When the Cr-Zn compound CrZn (space group P4/nmm) is calculated with PBEsol, the bulk modulus B is 162 GPa.
When monoclinic benzene (C6H6) ((001)-plane biaxial strain: +3%, cell clamped out of plane) is calculated with HSE06+D3 (remark: doubtful), the harmonic average of the effective mass of holes over crystal directions is 2.898 mₑ.
We ran PBEsol on the Ir-Co-Ag compound IrCo3Ag (space group R3m) and found that its heat of formation is 0.22 eV per atom.
We ran PET-OMat-S+D3(BJ) (machine-learned potential) on MgTe (space group F-43m) and found that its energy per atom referenced to the P-3m1 structure is -43.69 meV/atom.
We ran DSH on C8H10 (space group P2_1/c) (at 4 gigapascals) and found that its computed direct band gap is 6.325 eV.
We ran MACE-MPA-0 (machine-learned potential) on TaSr5Sb3O15 (space group P3m1) and found that its mean atomic volume is 13.9 A^3/atom.
When the Ti-Ni compound Ti7Ni6 (space group R-3m) (under biaxial strain of -0.75% in the (0001) plane) is calculated with r²SCAN, the computed Eg is 0.00 eV.
When the Zn-Pd-Ga-Al compound Zn3PdGa2Al3 (space group P-62m) is calculated with PBEsol, the wavenumber of the lowest-lying optical phonon at the Brillouin zone centre (negative if imaginary) is 48.80 cm-1.
We ran PBEsol on MnLaSiN (space group P4/nmm) (under uniaxial strain of -3.6% in the [001] direction) and found that its mean strain normal to the load axis is 1.213 %.
We ran HSE06+D3 on ZrTiSnS6 (space group R3) (+2% biaxial strain in the (0001) plane, other dimensions held) and found that its computed Eg is 1.15 eV.
When the Ti-Co-Ag compound Ti4CoAg (space group P4/mmm) is calculated with MACE-MPA-0 (machine-learned potential), the heat of formation is -0.18 eV per atom.
We ran PBEsol on Sc3C2Ge (space group P6_3/mmc) (under biaxial strain of -0.75% in the (11-20) plane) and found that its out-of-plane strain normal to (11-20) is 0.809 %.